According to HISS, Hf-site In near the a-HfO2/a-In3GaZn2O8 interface (distance to interface 1 = 0.0 Å, in a-In3GaZn2O8, O coordination number 6) (remark: one site in one model; a metastable level in HSE06; the same calculation in HSE06 missed its lab check) has a transition level above valence band of amorphous In3GaZn2O8 (0/-1) of 1.13 eV.